Calculated properties

We ran r2SCAN+rVV10 on barium nitride (BaN2) (C2/c) (wavelength: 633, thickness: 10) and found that its yellowness (b*) is 20, its chroma is 21, its integrated solar absorptance A_sol of an optically flat surface is 39 %, its daylight transmittance at a film thickness of 10 nm is 90 %, its width of the photon-energy interval showing hyperbolic behaviour is 1.20 eV and its difference in reflectivity between polarization directions at a wavelength of 633 nm is 85 points.